GGA-PBEsol predicts that Ag2CoI4 (silver cobalt iodide) in P-42m (↑↑↓ spin order) has a magnetic moment per atom of 0.14 μB/atom.
LAK predicts that ZrW2AlC2 (zirconium tungsten aluminum carbide) in P6_3/mmc (remark: doubtful: the average over energy may be far from the value at the Fermi level itself, and can even change the other way) has an electronic density of states near the Fermi level (within about 0.4 eV) of 0.446 states/eV per atom.
r²SCAN predicts that CdIn4Sb4S in R3m has a cell volume per atom of 33.4 A^3/atom.
MACE-MPA-0 (machine-learned potential) gives Ba3SrAu2O (barium strontium gold oxide) in C2/m (+1% strain applied along the [010] axis) an E_strained − E_unstrained of 0.392 meV/atom and a uniaxial normal stress (compression negative) of 0.374 GPa.
GGA-PBEsol gives antiperovskite La3InN ((001)-plane biaxial strain: +1.5%) an electronic density of states near the Fermi level (within about 0.2 eV) of 0.527 states/eV per atom, an E_strained − E_unstrained of 5.421 meV/atom and an average in-plane normal stress (+ tensile, − compressive) of 2.228 GPa.
HSE gives Y6Ga3O2 (yttrium gallium oxide) in I4/mmm a cell volume per atom of 22.5 A^3/atom.
PET-OMAD-S (machine-learned potential) gives Sr3PtAl2InPb2 in Amm2 an isotropic shear modulus μ (Hill approximation) of 27.23 GPa, a VRH Young's modulus of 68.18 GPa, a polycrystalline Poisson's ratio ν (Hill average) of 0.252, a polycrystalline P-wave velocity of 3.337 km/s, a vt (polycrystal) of 1.921 km/s and a θD^el of 214.3 K.
rMS-RPBEl predicts that the Ru-Ag-Co compound Ru3Ag2Co7 in P3m1 (remark: doubtful: it includes the strain energy of another functional's geometry) has an E_f of 0.23 eV per atom.
PET-OMat-S (machine-learned potential) gives CaNiSi3 (calcium nickel silicide) in Cmmm an isotropic shear modulus μ (Hill approximation) of 61.14 GPa, a VRH Young's modulus of 150.5 GPa, a polycrystalline Poisson's ratio ν (Hill average) of 0.231, a polycrystalline P-wave velocity of 6.962 km/s, a vt (polycrystal) of 4.119 km/s and a θD^el of 529.7 K.
r²SCAN predicts that MnFe3PtNi3 in Cm (+1.2% shear strain between [010] and [001]) (remark: not the ground state; doubtful) has an E_strained − E_unstrained of 0.420 meV/atom and a τ of 0.900 GPa.
vdW-DF-C09 predicts that Y3Ni in Cmcm has an electronic density of states near the Fermi level (within about 0.2 eV) of 1.473 states/eV per atom.
EAM (force field) predicts that the Ta-Mo-Co-Cu compound Ta3MoCo2Cu2 in P4mm (remark: doubtful: it relaxed to a cell whose proportions differ from the given one's by over 8%) has a min. optical phonon freq. at Γ (imag. as negative) of 19.19 cm^-1.
DFT-LDA gives NbGeO4 in I-4 a cell volume per atom of 19.7 A^3/atom.
MACE-MPA-0 (machine-learned potential) gives W3CrB4 (tungsten chromium boride) in Imm2 (-0.75% strain applied along the [100] axis) a cell volume per atom of 9.9 A^3/atom.
vdW-DF3-opt1 predicts that Nb2WSi3C6 in P3m1 (sheared by +6.75% between the [11-20] and [0001] axes) (remark: doubtful: the average over energy may be far from the value at the Fermi level itself, and can even change the other way) has an electronic density of states near the Fermi level (within about 0.4 eV) of 0.381 states/eV per atom.
GGA-PBEsol predicts that NaO2Cl in Cmcm has a hole effective mass (harmonic mean over directions) of 2.051 m₀, an isotropic shear modulus μ (Hill approximation) of 9.66 GPa, a VRH Young's modulus of 25.26 GPa, a polycrystalline Poisson's ratio ν (Hill average) of 0.308 and a polycrystalline P-wave velocity of 3.709 km/s.
MACE-MPA-0 (machine-learned potential) gives the Zn-Ni-Pd compound ZnNiPd6 in P4/mmm a compression modulus of 151 GPa.
rev-vdW-DF2 predicts that ordered In0.5Al0.5S in C2/m has a cell volume per atom of 25.2 A^3/atom.
SevenNet-0 (machine-learned potential) gives Au4ZrS4 (gold zirconium sulfide) in I-42m (remark: without LO-TO splitting) a highest phonon wavenumber at q = 0 (without LO–TO splitting) of 294 cm^-1.
r²SCAN gives Cu2InO4 (copper indium oxide) in I4_1/a a magnetic moment per atom of 0.14 μB/atom.
MVS predicts that Ag2ZnCl4 in Aem2 has a computed energy gap of 2.51 eV.
HISS predicts that MgTiCl6 in R-3 has a cell volume per atom of 22.7 A^3/atom.
GGA-PBEsol predicts that the U-Co-In compound UCo4In in F-43m has an E_f of -0.08 eV per atom.
mTASK predicts that the Ti-Tc-Ni-Al compound TiTcNiAl in F-43m has an electronic density of states near the Fermi level (within about 0.2 eV) of 0.081 states/eV per atom.
TM predicts that the La-Zn-Ga-Al compound LaZnGa2Al4 in P4/mmm has a cell volume per atom of 18.8 A^3/atom.
r²SCAN gives MnZrO3 (manganese zirconium oxide) in R3c ((0001)-plane biaxial strain: +1.5%) a (0001) out-of-plane strain of -1.520 %.
GGA-PBEsol predicts that PdNi2AgIn2 in Cmmm has an electronic density of states near the Fermi level (within about 0.2 eV) of 0.610 states/eV per atom.
rVV10 gives TiScBr6 (titanium scandium bromide) in R-3 an electronic density of states near the Fermi level (within about 0.2 eV) of 0.635 states/eV per atom, a DOS spin polarization near EF of 99.99 % and a maximum local spin moment of 0.887 μB.
DFT-LDA predicts that the Ti-Ta-Co-Al compound Ti3TaCo4Al4 in Pmm2 has an electronic density of states near the Fermi level (within about 0.4 eV) of 1.028 states/eV per atom.
r²SCAN gives diiron silicide in P4/mmm (ferromagnetic (110) planes stacked antiferromagnetically) a cell volume per atom of 10.5 A^3/atom.
r²SCAN gives Pd3Au3In2 in Pmmm (-1.5% uniaxial strain along [001]) (remark: doubtful: the k-mesh, or the interpolation on it, may be too coarse) an electronic density of states near the Fermi level (within about 0.2 eV) of 0.365 states/eV per atom.
r²SCAN gives the Mg-Nb-Fe-Al compound MgNbFeAl in F-43m (remark: without LO-TO splitting) a highest phonon wavenumber at q = 0 (without LO–TO splitting) of 393 cm^-1.